Computed values

DFT-LDA predicts that polar orthorhombic (Pca21) ZrO2 with La on 6.25% of the cation sites, Sc on 6.25% of the cation sites and compensating vacancies on 3.12% of the O sites (stress-free, one quasi-random Zr28La2Sc2O62 cell, single domain, axis 1 the long one and 3 along the polarization as counted from fluorite) (remark: not checked against measurements; a more distorted form of the stress-free polar phase is lower) has an elastic constant C44 of 72 GPa, an elastic constant C55 of 68 GPa and an elastic constant C66 of 97 GPa.

HSE gives polar orthorhombic (Pca21) ZrO2 with Sr on 6.25% of the cation sites and Ta on 12.5% of the cation sites (stress-free, one quasi-random Zr26Ta4Sr2O64 cell, single domain, axis 1 the long one and 3 along the polarization as counted from fluorite) (remark: not checked against measurements) an elastic constant C44 of 78 GPa, an elastic constant C55 of 57 GPa and an elastic constant C66 of 98 GPa.